Compound, Case, Method, Remark, Oxygen-17 quadrupolar coupling C_Q [MHz]
amorphous In2O3, "O atom (bonded to 3 In; 3.18 Å from the defect) at an O vacancy holding two H (charge +2; as one H on metal and a hydroxyl; the missing O was bonded to 4 In; nearest metals In at 1.9 Å, In at 2.2 Å, In at 2.3 Å, In at 2.5 Å and In at 3.7 Å)", HSE06 on r²SCAN geometries, such values missed their lab check; a learned potential made the glass, 5.29
amorphous indium-gallium oxide (3:1 In:Ga), "O atom (bonded to 4 In; 3.56 Å from the defect) at interstitial H (charge +1; as a hydroxyl; nearest metals In at 2.5 Å, In at 2.6 Å, In at 2.8 Å, In at 2.9 Å and In at 2.9 Å)", LAK on r²SCAN geometries, such values missed their lab check; a learned potential made the glass, -2.52
amorphous indium-gallium oxide (1:2 In:Ga), "O atom (bonded to 3 Ga; 3.92 Å from the defect) at interstitial H (charge +1; as a hydroxyl; nearest metals Ga at 2.4 Å, Ga at 2.5 Å, In at 2.6 Å, In at 2.9 Å and In at 3.1 Å)", HSE06 on r²SCAN geometries, such values missed their lab check; a learned potential made the glass, 4.60
amorphous InGaZnO4 (cooled at 270 K/ps), "O atom (bonded to 2 In, 1 Ga and 1 Zn; 3.66 Å from the defect) at interstitial H (charge -1; as a hydroxyl; nearest metals Ga at 2.5 Å, Ga at 2.6 Å, Zn at 2.6 Å, Ga at 2.8 Å and Zn at 2.9 Å)", HSE06 on r²SCAN geometries, "such values missed their lab check; a learned potential made the glass; it may ionize in a larger cell; metals trap two of the electrons, and in HSE06 such forms are almost never as stable as charge +1", -2.33